ordered Si$_{0.5}$Sn$_{0.5}$ (P6$_3$mc) / HSE06 / lowest ω$_{opt}$(Γ) (< 0 if imaginary) 38.22 1/cm